## H-transfer step from adsorbed MoH(CO) to the Mo(110) surface, MoH(CO)* → Mo(CO)* + H*
harmonic transition-state theory on r2SCAN+rVV10//rev-vdW-DF2 results
remark: the same calculation in rev-vdW-DF2 missed its lab check on barriers
log₁₀ of the forward rate constant k<sub>f</sub> (s⁻¹) at 200 °C: 8.7
log₁₀ of the forward rate constant k<sub>f</sub> (s⁻¹) at 300 °C: 9.5
log₁₀ of the forward rate constant k<sub>f</sub> (s⁻¹) at 400 °C: 10.1
log10 of the reverse rate constant in s⁻¹ at 300 °C, per site at unit coverages: 11.4

## reaction Ru(CH2CHCHCH2)(PhEt)* → Ru(cyclo[C(CHCH3)CHCHCHCHCH])(CH2CHCHCH2)* + H* on Ru(0001), PhEt: ethylbenzene
harmonic transition-state theory on r2SCAN+rVV10//rev-vdW-DF2 results
remark: the same calculation in rev-vdW-DF2 missed its lab check on barriers
log₁₀ of the forward rate constant k<sub>f</sub> (s⁻¹) at 200 °C: 9.1
log₁₀ of the forward rate constant k<sub>f</sub> (s⁻¹) at 300 °C: 9.8
log₁₀ of the forward rate constant k<sub>f</sub> (s⁻¹) at 400 °C: 10.3
log10 of the reverse rate constant in s⁻¹ at 300 °C, per site at unit coverages: -3.7
log10 of the reaction probability per incident gas molecule at 300 °C: 0.0

## the reaction cyclo[C(CH2CH3)(O)CHCHCHCH]* + O* → cyclo[C(CH2CH3)(O)CHCCHCH]* + OH* on Rh(211)
harmonic transition-state theory on r2SCAN+rVV10//rev-vdW-DF2 results
remark: the same calculation in rev-vdW-DF2 missed its lab check on barriers; a lower minimum lies just before the saddle; the slab's lower magnetic state isn't used
log10 k<sub>fwd</sub> (s⁻¹ per site, unit coverages) at 200 °C: 5.0
log10 k<sub>fwd</sub> (s⁻¹ per site, unit coverages) at 300 °C: 6.4
log10 k<sub>fwd</sub> (s⁻¹ per site, unit coverages) at 400 °C: 7.3

## Al–F scission in adsorbed Al(N(CH<sub>3</sub>)<sub>2</sub>)2F yielding surface-bound Al(N(CH<sub>3</sub>)<sub>2</sub>)2 and F fragments on Al-terminated γ-TiAl(110)
harmonic transition-state theory on optB88-vdW//rev-vdW-DF2 results
remark: the same calculation in rev-vdW-DF2 missed its lab check on barriers
log₁₀ of the forward rate constant k<sub>f</sub> (s⁻¹) at 200 °C: 6.4
log₁₀ of the forward rate constant k<sub>f</sub> (s⁻¹) at 300 °C: 7.6
log₁₀ of the forward rate constant k<sub>f</sub> (s⁻¹) at 400 °C: 8.5
log10 of the reverse rate constant in s⁻¹ at 300 °C, per site at unit coverages: 11.3
log10 of the reaction probability per incident gas molecule at 300 °C: 0.0

## elementary step MoNF<sub>5</sub>* → MoF<sub>5</sub>* + N* over Mo/N-terminated β-Mo<sub>2</sub>N(001)
harmonic transition-state theory on RPBE//rev-vdW-DF2 results
log₁₀ of the forward rate constant k<sub>f</sub> (s⁻¹) at 200 °C: 4.0
log₁₀ of the forward rate constant k<sub>f</sub> (s⁻¹) at 300 °C: 5.4
log₁₀ of the forward rate constant k<sub>f</sub> (s⁻¹) at 400 °C: 6.5
log10 of the reverse rate constant in s⁻¹ at 300 °C, per site at unit coverages: -8.1

## SiF<sub>3</sub>(ads) → SiF<sub>2</sub>(ads) + F(ads) on Si-terminated tetragonal WSi<sub>2</sub>(112)
harmonic transition-state theory on rev-vdW-DF2 results
remark: this method missed its lab check on barriers; the saddle has no imaginary mode on a rigid slab
log₁₀ of the forward rate constant k<sub>f</sub> (s⁻¹) at 200 °C: 8.0
log₁₀ of the forward rate constant k<sub>f</sub> (s⁻¹) at 300 °C: 8.7
log₁₀ of the forward rate constant k<sub>f</sub> (s⁻¹) at 400 °C: 9.2
log10 of the reverse rate constant in s⁻¹ at 300 °C, per site at unit coverages: 8.4

## conversion of the ring species cyclo[CH<sub>2</sub>CH<sub>2</sub>CH<sub>2</sub>CH<sub>2</sub>CH]* to cyclo[CH<sub>2</sub>CH<sub>2</sub>CH<sub>2</sub>CHCH]* with release of H* onto Co/Si-terminated CoSi(100)
harmonic transition-state theory on rev-vdW-DF2 results
remark: this method missed its lab check on barriers
log₁₀ of the forward rate constant k<sub>f</sub> (s⁻¹) at 200 °C: 8.6
log₁₀ of the forward rate constant k<sub>f</sub> (s⁻¹) at 300 °C: 9.4
log₁₀ of the forward rate constant k<sub>f</sub> (s⁻¹) at 400 °C: 10.0
log10 of the reverse rate constant in s⁻¹ at 300 °C, per site at unit coverages: 7.9

## the reaction TiCp(NH)Cl* → TiCp(NH)* + Cl* on N/Ti-terminated TiN(100)
harmonic transition-state theory on RPBE//rev-vdW-DF2 results
log₁₀ of the forward rate constant k<sub>f</sub> (s⁻¹) at 200 °C: 2.9
log₁₀ of the forward rate constant k<sub>f</sub> (s⁻¹) at 300 °C: 4.7
log₁₀ of the forward rate constant k<sub>f</sub> (s⁻¹) at 400 °C: 5.9
log10 of the reverse rate constant in s⁻¹ at 300 °C, per site at unit coverages: 8.6

## reaction Al(acac)* → Al* + acac* on Al/Co-terminated CoAl(110), acac: acetylacetonate
harmonic transition-state theory on rev-vdW-DF2 results
remark: this method missed its lab check on barriers
log₁₀ of the forward rate constant k<sub>f</sub> (s⁻¹) at 200 °C: -6.1
log₁₀ of the forward rate constant k<sub>f</sub> (s⁻¹) at 300 °C: -2.8
log₁₀ of the forward rate constant k<sub>f</sub> (s⁻¹) at 400 °C: -0.6
log10 of the reverse rate constant in s⁻¹ at 300 °C, per site at unit coverages: 6.4

## the reaction Ta(NH)Br2* → Ta(NH)Br* + Br* on N-terminated ε-TaN(10-11)
harmonic transition-state theory on optB88-vdW//rev-vdW-DF2 results
remark: the same calculation in rev-vdW-DF2 missed its lab check on barriers; the saddle is mainly another motion than the bond's breaking
log₁₀ of the forward rate constant k<sub>f</sub> (s⁻¹) at 200 °C: 7.0
log₁₀ of the forward rate constant k<sub>f</sub> (s⁻¹) at 300 °C: 8.0
log₁₀ of the forward rate constant k<sub>f</sub> (s⁻¹) at 400 °C: 8.6
log10 of the reverse rate constant in s⁻¹ at 300 °C, per site at unit coverages: 6.6

## elementary step Ru(C₂H₅)Cl₃* + * → RuCl₃* + C₂H₅* on Al-terminated RuAl(100)
harmonic transition-state theory on r2SCAN+rVV10//rev-vdW-DF2 results
remark: the same calculation in rev-vdW-DF2 missed its lab check on barriers
log₁₀ of the forward rate constant k<sub>f</sub> (s⁻¹) at 200 °C: -4.4
log₁₀ of the forward rate constant k<sub>f</sub> (s⁻¹) at 300 °C: -1.2
log₁₀ of the forward rate constant k<sub>f</sub> (s⁻¹) at 400 °C: 1.1

## the reaction Al(CH3)F* → AlF* + CH3* on Al/Ir-terminated IrAl(110)
harmonic transition-state theory on r2SCAN+rVV10//rev-vdW-DF2 results
remark: the same calculation in rev-vdW-DF2 missed its lab check on barriers
log₁₀ of the forward rate constant k<sub>f</sub> (s⁻¹) at 200 °C: 3.9
log₁₀ of the forward rate constant k<sub>f</sub> (s⁻¹) at 300 °C: 5.5
log₁₀ of the forward rate constant k<sub>f</sub> (s⁻¹) at 400 °C: 6.6
log10 of the reverse rate constant in s⁻¹ at 300 °C, per site at unit coverages: 5.4

## the reaction Ni(iPr-amd)* → Ni(CH3CH(CH3)NC(CH3)NC(CH3)CH3)* + H* on Ni-terminated δ-Ni2Si(100) (axes b < a < c), iPr-amd: N,N'-diisopropylacetamidinate
harmonic transition-state theory on r2SCAN+rVV10//rev-vdW-DF2 results
remark: the same calculation in rev-vdW-DF2 missed its lab check on barriers
log₁₀ of the forward rate constant k<sub>f</sub> (s⁻¹) at 200 °C: 8.6
log₁₀ of the forward rate constant k<sub>f</sub> (s⁻¹) at 300 °C: 9.5
log₁₀ of the forward rate constant k<sub>f</sub> (s⁻¹) at 400 °C: 10.2
log10 of the reverse rate constant in s⁻¹ at 300 °C, per site at unit coverages: 8.3

## splitting of surface-bound MoOCl<sub>2</sub> into surface-bound MoCl<sub>2</sub> and one oxygen adatom on the molybdenum/silicon-terminated (110) face of tetragonal MoSi<sub>2</sub>
harmonic transition-state theory on RPBE//rev-vdW-DF2 results
log₁₀ of the forward rate constant k<sub>f</sub> (s⁻¹) at 200 °C: 6.4
log₁₀ of the forward rate constant k<sub>f</sub> (s⁻¹) at 300 °C: 7.6
log₁₀ of the forward rate constant k<sub>f</sub> (s⁻¹) at 400 °C: 8.5
log10 of the reverse rate constant in s⁻¹ at 300 °C, per site at unit coverages: 6.6

## surface reaction CH<sub>2</sub>CHNH<sub>2</sub>_ads → CH<sub>2</sub>CHNH_ads + H_ads on NiAl(110), Al/Ni termination
harmonic transition-state theory on rev-vdW-DF2 results
remark: this method missed its lab check on barriers
log₁₀ of the forward rate constant k<sub>f</sub> (s⁻¹) at 200 °C: 5.9
log₁₀ of the forward rate constant k<sub>f</sub> (s⁻¹) at 300 °C: 7.1
log₁₀ of the forward rate constant k<sub>f</sub> (s⁻¹) at 400 °C: 8.0
log10 of the reverse rate constant in s⁻¹ at 300 °C, per site at unit coverages: 4.8
log10 of the reaction probability per incident gas molecule at 300 °C: -3.7

## the reaction SiHF* → SiH* + F* on Ir(211)
harmonic transition-state theory on optB88-vdW//rev-vdW-DF2 results
remark: the same calculation in rev-vdW-DF2 missed its lab check on barriers
log₁₀ of the forward rate constant k<sub>f</sub> (s⁻¹) at 200 °C: 1.0
log₁₀ of the forward rate constant k<sub>f</sub> (s⁻¹) at 300 °C: 3.0
log₁₀ of the forward rate constant k<sub>f</sub> (s⁻¹) at 400 °C: 4.4
log10 of the reverse rate constant in s⁻¹ at 300 °C, per site at unit coverages: 4.0

## SiFI* → SiF* + I* on the Si/Ti-terminated C54-TiSi<sub>2</sub>(131) surface (lattice parameters a < b < c)
harmonic transition-state theory on optB88-vdW//rev-vdW-DF2 results
remark: the same calculation in rev-vdW-DF2 missed its lab check on barriers; no saddle was found on the path
log₁₀ of the forward rate constant k<sub>f</sub> (s⁻¹) at 200 °C: 12.3
log₁₀ of the forward rate constant k<sub>f</sub> (s⁻¹) at 300 °C: 12.5
log₁₀ of the forward rate constant k<sub>f</sub> (s⁻¹) at 400 °C: 12.7
log10 of the reverse rate constant in s⁻¹ at 300 °C, per site at unit coverages: 9.6

## elementary step SiHCH₃* → SiCH₃* + H* on the Si-terminated (210) surface of TiSi (cell with b < c < a)
harmonic transition-state theory on rev-vdW-DF2 results
remark: this method missed its lab check on barriers
log₁₀ of the forward rate constant k<sub>f</sub> (s⁻¹) at 200 °C: 7.9
log₁₀ of the forward rate constant k<sub>f</sub> (s⁻¹) at 300 °C: 8.9
log₁₀ of the forward rate constant k<sub>f</sub> (s⁻¹) at 400 °C: 9.6
log10 of the reverse rate constant in s⁻¹ at 300 °C, per site at unit coverages: 12.1

## the reaction W((CH3)3CN)2* → W((CH3)3CN)* + (CH3)3CN* on W(110)
harmonic transition-state theory on optB88-vdW//rev-vdW-DF2 results
remark: the same calculation in rev-vdW-DF2 missed its lab check on barriers; no saddle, and the path may rise further
log₁₀ of the forward rate constant k<sub>f</sub> (s⁻¹) at 200 °C: 3.6
log₁₀ of the forward rate constant k<sub>f</sub> (s⁻¹) at 300 °C: 5.2
log₁₀ of the forward rate constant k<sub>f</sub> (s⁻¹) at 400 °C: 6.3

## decomposition NH<sub>3</sub>* → NH<sub>2</sub>* + H* over MnP-structured RhSi (011), Si termination, axes b < a < c
harmonic transition-state theory on RPBE//rev-vdW-DF2 results
log₁₀ of the forward rate constant k<sub>f</sub> (s⁻¹) at 200 °C: 4.7
log₁₀ of the forward rate constant k<sub>f</sub> (s⁻¹) at 300 °C: 6.1
log₁₀ of the forward rate constant k<sub>f</sub> (s⁻¹) at 400 °C: 7.0
log10 of the reverse rate constant in s⁻¹ at 300 °C, per site at unit coverages: 4.4
log10 of the reaction probability per incident gas molecule at 300 °C: -3.8